Simulation summary

formula, system, theory, remark, "calculated E − E_VBM of the second-lowest minority-spin impurity band in the gap, band average [eV]", calculated bottom of the second-lowest minority-spin impurity band in the gap above the valence band edge [eV], "calculated second-lowest minority-spin in-gap impurity band, top above E_VBM [eV]", filling fraction of the second-lowest in-gap impurity band in the minority-spin channel [%], Cd weight of the second-lowest minority-spin in-gap impurity band [%], projection of the second-lowest minority-spin in-gap impurity band onto the atoms adjacent to Cd [%]
"cubic SiC (3C, F-43m) with 3.12% of the silicon atoms replaced by cadmium (1.5×10²¹ cm⁻³)", "neutral dopants arranged periodically, fixed undoped r2SCAN cell, without spin-orbit interaction", r²SCAN, not checked against measurements; the valence band edge is ill-defined, 0.71, 0.61, 0.81, 4, 18, 38
cubic BN (F-43m) with Cd on 1.56% of the B sites (1.3×10²¹ cm⁻³), "periodic array of neutral dopants, at the undoped r2SCAN lattice, no spin-orbit coupling", LAK on r2SCAN geometries, not checked against measurements; the valence band edge is ill-defined, 0.83, 0.74, 0.93, 51, 21, 43